First-principles data

We ran HSE06 on Au substituting for Ge in triclinic Ge4SeS3 (P-1, no. 2) (chemically ordered alloy, 2i lattice site, coordination shell of 2 S and 1 Se with mean radius 2.48 Å) and found that its distance from the Au atom to its nearest neighbour, Ge (charge -3) is 2.52 Å and its displacement of the Au atom from the lattice site (charge -3) is 0.62 Å.